Calculated properties

crystal; space group; case; method; remark; result
WPt4Cu3; C2/m; -; HSE06; -; density of states within about 0.4 eV of the Fermi level 0.339 states/eV per atom
NbHfO4; P-421m, tetragonal; neutral Vac_Nb center, 24-atom supercell; r2SCAN; doubtful: a missing or small moment may come from starting with too little spin, or none; density of states within about 0.4 eV of the Fermi level 0.367 states/eV per atom
Y3NiGa3Si2; P31m; neutral Si-on-Ga antisite, 27-atom cell; HSE06; -; density of states within about 0.4 eV of the Fermi level 0.361 states/eV per atom
Sn3Mg4Ba2Sb; P-4m2, tetragonal; Bi_Sb center, 1/4 substitution; HSE06; doubtful; density of states within about 0.4 eV of the Fermi level 0.193 states/eV per atom
Zn3Zr; P63/mmc, hexagonal; neutral Zn_Zr center, 24-atom supercell; LDA; -; density of states within about 0.4 eV of the Fermi level 0.465 states/eV per atom
ZnCu6Ni; P4/mmm, tetragonal; neutral Vac_Zn center, 32-atom supercell; PBEsol; -; density of states within about 0.4 eV of the Fermi level 0.396 states/eV per atom
Ge7Si2C3; Cm, monoclinic; neutral Vac_Ge center (site 1 of 7), 36-atom supercell; r2SCAN; -; density of states within about 0.4 eV of the Fermi level 0.091 states/eV per atom
Bi2Ag9Y; C2/m, monoclinic; neutral Y_Ag center (site 1 of 3), 36-atom supercell; r2SCAN; -; density of states within about 0.4 eV of the Fermi level 0.422 states/eV per atom
Al2Co2Si; P-3m1, trigonal; In_Al center, 1/12 substitution; PBEsol; -; density of states within about 0.4 eV of the Fermi level 0.591 states/eV per atom
Hf2S (dihafnium sulfide); P63/mmc, hexagonal; La_Hf center, 1/16 substitution; PBEsol; -; density of states within about 0.4 eV of the Fermi level 0.496 states/eV per atom
Nb2SiSTe; P3m1, trigonal; -; LDA; -; density of states within about 0.4 eV of the Fermi level 0.401 states/eV per atom
Y6Li2Cu10Sn3Ge9; P1; close pair; PBEsol; -; "density of states within about 0.4 eV of the Fermi level 0.320 states/eV per atom; interaction energy of the pair (negative for attraction) -0.063 eV"
TiAl3-type InPd3; I4/mmm, tetragonal; Pt_Pd center (site 1 of 2), 1/24 substitution; HSE06; -; density of states within about 0.4 eV of the Fermi level 0.295 states/eV per atom
In9SnBi2; P4/mmm; -; AM05; -; density of states within about 0.4 eV of the Fermi level 0.527 states/eV per atom
Zr8CO3; C2/m, monoclinic; neutral Vac_Zr center (site 3 of 3), 36-atom supercell; MS-PBEl; -; density of states within about 0.4 eV of the Fermi level 0.625 states/eV per atom
Ni2PdTiGe2; P4mm, tetragonal; Ga_Ge center (next to 4 Ni, 4 Pd and 1 Ti), 1/8 substitution; HSE12; -; "density of states within about 0.4 eV of the Fermi level 0.292 states/eV per atom; spin polarisation near the Fermi level 4.80 %; net spin moment of the cell 8.798 μB; largest spin moment on one atom 0.985 μB"